{"formula": "PtPd3Ni4", "sg": "I4/mmm", "xc": "HSE06", "net magnetic moment [μB/atom]": 0.72}
{"formula": "Mg2Sc2MnS6", "sg": "C2/m", "case": "(110) slab, 15.7 Å thick", "xc": "HSE06", "net magnetic moment [μB/atom]": 0.45}
{"formula": "PrPdGa", "sg": "Pnma", "xc": "HSE06", "net magnetic moment [μB/atom]": 0.72}
{"formula": "Pu2AsP", "sg": "P4/mmm", "xc": "HSE12s", "net magnetic moment [μB/atom]": 2.49}
{"formula": "Hf2WTiO8", "sg": "Imm2", "case": "(010) slab, 10.1 Å thick", "xc": "LDA", "net magnetic moment [μB/atom]": 0.01}
{"formula": "RuCo4In2Ga", "sg": "I4mm", "xc": "PBEsol", "net magnetic moment [μB/atom]": 0.45}
{"formula": "HfZr3VN5", "sg": "I4mm", "xc": "HSE12s", "remark": "not the ground state", "net magnetic moment [μB/atom]": 0.25}
{"formula": "Ir3Co", "sg": "Imm2", "xc": "HSE12s", "net magnetic moment [μB/atom]": 0.74}